First-principles data

compound; symmetry; theory; result
SrPdIn2Si; I4mm; r²SCAN; "⟨V_Bader⟩(Sr) 19.4 Å^3; ⟨V_Bader⟩(Pd) 24.9 Å^3; ⟨V_Bader⟩(In) 22.9 Å^3; ⟨V_Bader⟩(Si) 24.9 Å^3"
BaP3; P2_1/c; r2SCAN+rVV10 shifted to the HSE06 gap; "refractive index n for 589 nm light polarised nearly normal to the b–c plane 3.26; n_b(589 nm) 3.53; n(589 nm) at 5° from c 3.73"
Sc4TiRu5; P4/mmm; r²SCAN; "intraband plasma frequency 6.32 eV; rms electron group velocity at E_F 6.17 ×10⁵ m/s; bulk resistivity × electron mean free path 8.34 ×10⁻¹⁶ Ω m²; lowest Drude plasma frequency 5.65 eV; Drude plasma energy (maximum over directions) 6.62 eV; electrical resistivity times electron mean free path (ρ·λ) for transport along the best axis 7.73 ×10⁻¹⁶ Ω m²"
Tl2U3O8(TeO3)2; P-1; HSE06; computed band gap 3.81 eV